Simulation summary

Q: What does HSE06+SOC give for TlBiTe$_2$ (thallium bismuth ditelluride) (R$\bar{3}$m)?
A: The intrinsic Seebeck coefficient along the a axis at 300 K is 36 uV/K, the intrinsic Seebeck coefficient along the a axis at 600 K is 10 uV/K, the intrinsic Seebeck coefficient along the a axis at 900 K is -2 uV/K, the undoped thermopower at 300 K with ∇T along c is 119 uV/K, the undoped thermopower at 600 K with ∇T along c is 11 uV/K and the undoped thermopower at 900 K with ∇T along c is -6 uV/K.

Task: estimate the r²SCAN and HSE06 result for KCuPO$_4$ (potassium copper phosphate) (Cmce).
Answer: frequency ω of the strongest infrared-active mode 984 cm^-1, intensity of the strongest IR band 840 km/mol, sum of IR intensities 3476 km/mol and maximum polar-mode LO frequency ω$_{LO}$ 1206 cm^-1

Task: estimate the r²SCAN result for EuNi$_2$As$_2$ (I4/mmm).
Answer: formation enthalpy -0.8 eV per atom

Q: What does r²SCAN give for Y$_3$ScO$_6$ (Ia$\bar{3}$)?
A: The static dielectric constant is 14.

Q: What does r²SCAN+rVV10 give for CrPSe$_2$S$_2$ (C2/m)?
A: The phonon cutoff frequency is 597 cm^-1, the frequency of the highest longitudinal optical (LO) mode at the Γ point is 597 cm^-1, the average phonon frequency is 238 cm^-1, the θ$_D$ (from mean phonon frequency) is 456 K, the largest gap in the phonon spectrum is 79 cm^-1 and the zero-point energy is 44.2 meV per atom.

Task: estimate the r²SCAN+rVV10 result for Y$_2$Se$_2$S (Immm).
Answer: root-mean-square displacement of yttrium atoms along a at 298 K 0.084 Å, rms displacement of Y along the b axis at 298 K 0.092 Å, root-mean-square displacement of yttrium along the c axis at 298 K 0.096 Å, root-mean-square displacement of selenium atoms along a at 298 K 0.094 Å, rms displacement of Se along the b axis at 298 K 0.082 Å and root-mean-square displacement of selenium along the c axis at 298 K 0.100 Å

Q: What does r²SCAN+SOC give for holes in BaCuN (C2/c) (remark: The undoped crystal's own electrons and holes change the coefficient by 10 μV/K or more up to 10²⁰ per cm³ at 300 K, up to 10²⁰ at 600 K and up to 10²¹ at 900 K, and the second set's often at heavier doping and lower temperature too. Those values, of which some even have their sign reversed, hang on the gap, and on giving electrons and holes the same relaxation time. r2SCAN can close a real gap. HSE06 gives these bands a gap of 0.55 eV)?
A: The maximum power factor per unit relaxation time (PF/τ) for Seebeck magnitudes ≥ 100 μV/K at 300 K is 3.0 ×10¹⁰ W/(m K² s) and the maximum power factor per unit relaxation time (PF/τ) for Seebeck magnitudes ≥ 100 μV/K at 600 K is 8.3 ×10¹⁰ W/(m K² s).

Q: What does r²SCAN give for YGa$_2$ (P6/mmm)?
A: The root-mean-square displacement of yttrium along the c axis at 298 K is 0.075 Å, the 298 K rms displacement ⟨u_⊥c²⟩^(1/2) of yttrium atoms is 0.084 Å, the root-mean-square displacement of gallium along the c axis at 298 K is 0.138 Å and the 298 K rms displacement ⟨u_⊥c²⟩^(1/2) of gallium atoms is 0.074 Å.

Q: What does r²SCAN+SOC give for p-type conduction in SrV$_2$O$_6$ (strontium metavanadate) (Pnma) (remark: The holes are so heavy that they may hop rather than move in bands, which the calculation assumes)?
A: The peak relaxation-time-normalized power factor at 300 K is 8.6 ×10¹⁰ W/(m K² s), the peak relaxation-time-normalized power factor at 600 K is 13 ×10¹⁰ W/(m K² s) and the peak relaxation-time-normalized power factor at 900 K is 15 ×10¹⁰ W/(m K² s).

Q: What does PBEsol on HSE06 bands give for electron carriers in chalcopyrite silver aluminum diselenide?
A: The μ$_{drift}$ (∥ a, 300 K) is 570 cm2/V·s and the drift mobility along the c axis at 300 K is 640 cm2/V·s.

Q: What does r²SCAN give for FeAsTe (P21/c)?
A: The formation enthalpy is -0.1 eV per atom.

Q: What does HSE06+SOC give for p-type conduction in CdAlCl$_4$ (P$\bar{1}$) (remark: The holes are so heavy that they may hop rather than move in bands, which the calculation assumes)?
A: The peak relaxation-time-normalized power factor at 300 K is 10 ×10¹⁰ W/(m K² s), the peak relaxation-time-normalized power factor at 600 K is 11 ×10¹⁰ W/(m K² s) and the peak relaxation-time-normalized power factor at 900 K is 11 ×10¹⁰ W/(m K² s).

Task: estimate the HSE06+SOC result for electron carriers in In$_2$Se$_2$S (I4$_1$md).
Answer: peak relaxation-time-normalized power factor at 300 K 2.0 ×10¹⁰ W/(m K² s), peak relaxation-time-normalized power factor at 600 K 5.3 ×10¹⁰ W/(m K² s) and peak relaxation-time-normalized power factor at 900 K 9.3 ×10¹⁰ W/(m K² s)

Q: What does r²SCAN give for BaSb$_2$B$_4$O$_{12}$ (C2/c) (at T = 600 K)?
A: The phonon frequency at 50% of cumulative κ$_{lat}$ (grain size 100 nm) is 69 cm^-1 and the phonon frequency at 90% of cumulative κ$_{lat}$ (grain size 100 nm) is 309 cm^-1.

Q: What does HSE06+SOC give for p-type conduction in Mg$_2$ZnTeO$_6$ (R3)?
A: The thermopower at 600 K for a doping level of 1e+18 cm⁻³ is 835 uV/K, the thermopower at 600 K for a doping level of 1e+19 cm⁻³ is 636 uV/K, the thermopower at 600 K for a doping level of 1e+20 cm⁻³ is 438 uV/K and the thermopower at 600 K for a doping level of 1e+21 cm⁻³ is 241 uV/K.

Q: What does r²SCAN give for K5Pr4Si4O16F (I-4)?
A: The rms atomic displacement of potassium per Cartesian direction at 0 K is 0.054 Å, the rms atomic displacement of praseodymium per Cartesian direction at 0 K is 0.032 Å, the rms atomic displacement of silicon per Cartesian direction at 0 K is 0.041 Å, the rms atomic displacement of oxygen per Cartesian direction at 0 K is 0.059 Å and the rms atomic displacement of fluorine per Cartesian direction at 0 K is 0.068 Å.